Computed values

Task: estimate the rVV10 result for Kr (P63/mmc) (at 3 GPa) (remark: without LO-TO splitting).
Answer: highest optical phonon frequency at Γ 113 cm^-1

Task: estimate the DFT-HSE06 result for V4WCr (P4/mmm).
Answer: frequency of the lowest Γ-point optical mode (negative values denote imaginary frequencies) -134.0 cm^-1

Q: What does DFT-r2SCAN give for FrSrF3 (Pm-3m)?
A: The volume is 22.0 A^3/atom.

Q: What does DFT-r2SCAN give for Mg2ZnP2 (P3m1)?
A: The volume is 18.2 A^3/atom.

Task: estimate the DFT-PBEsol result for InBi (P4/nmm) (+1.6% biaxial strain in the (001) plane) (remark: doubtful).
Answer: N(E) within ~0.2 eV of E_F 0.329 states/eV per atom and strain energy per atom 3.032 meV atom⁻¹

Task: estimate the PBEsol+DMFT result for Mn2OsSi (Pmmm) (-1.2% biaxial strain in the (100) plane).
Answer: calculated electronic band gap 0.00 eV

Task: estimate the MACE-MPA-0 (machine-learned potential) result for LiNi2Au9 (P-3m1).
Answer: volume 16.5 A^3/atom

Task: estimate the rVV10+SOC result for ZrTi2NbN4 (P4/mmm).
Answer: calculated electronic band gap 0.00 eV

Task: estimate the DFT-HSE06 result for TiNbMoCo (F-43m).
Answer: frequency of the lowest Γ-point optical mode (negative values denote imaginary frequencies) 205.5 cm^-1

Task: estimate the M05 result for Cu2TeBr6 (R-3) (+1.2% uniaxial strain along [1-100]).
Answer: calculated electronic band gap 3.53 eV

Q: What does PET-MAD-S 1.6 (machine-learned potential) give for CdGeAsP (I212121)?
A: The E_f is -0.15 eV atom⁻¹.

Q: What does DFT-PBEsol give for Ca2IrH5 (I4mm) (remark: doubtful)?
A: The mean clamped-ion dielectric constant is 7.118 and the n_avg (long-wavelength limit, mean over directions) is 2.668.

Task: estimate the rev-vdW-DF2 result for InAlN2 (P3m1).
Answer: calculated electronic band gap 0.67 eV
Measurements on Al0.5In0.5N (alloy, wurtzite, P63mc) find an optical gap of 2.56 eV (film, sputtered on sapphire, degenerate n-type 10^20-10^21 cm-3, Burstein-Moss shifted).

Task: estimate the DFT-r2SCAN result for Cs2Rb2OAt2 (I4/mmm).
Answer: calculated minimum direct energy gap 1.334 eV

Q: What does DFT-PBEsol give for CdHg3Te4 (Amm2)?
A: The volume is 34.4 A^3/atom.

Task: estimate the HSE12 result for CaH2 (Fm-3m).
Answer: calculated electronic band gap 1.39 eV

Task: estimate the DFT-HSE06 result for LiRhTe2 (R-3m).
Answer: frequency of the lowest Γ-point optical mode (negative values denote imaginary frequencies) 74.30 cm^-1

Task: estimate the DFT-r2SCAN result for BaMgInSn2 (I-4m2).
Answer: E_f -0.50 eV atom⁻¹

Task: estimate the DFT-HSE06 result for SrAlPdGe2 (I-4m2).
Answer: volume 19.8 A^3/atom

Q: What does DFT-r2SCAN give for In4AlPN4 (Imm2)?
A: The D_calc is 5.875 g/cm³, the mean nearest-neighbor separation is 2.102 Å, the a-axis lattice constant is 3.600 Å, the cell length b is 17.54 Å, the lattice constant c is 5.134 Å and the mean separation ⟨d⟩ between phosphorus and its 4 closest neighbors is 2.395 Å.

Task: estimate the r2SCAN+SOC result for ZrTiAu2Al2 (C2/m).
Answer: N(E) within ~0.4 eV of E_F 0.720 states/eV per atom

Task: estimate the r2SCAN0 result for Ga2AlP3 (I-4m2).
Answer: calculated minimum direct energy gap 3.359 eV

Task: estimate the DFT-PBEsol result for YPt2In (Fm-3m).
Answer: volume 18.9 A^3/atom

Q: What does DFT-r2SCAN give for HfAu5Al (P4/mmm)?
A: The volume is 18.3 A^3/atom.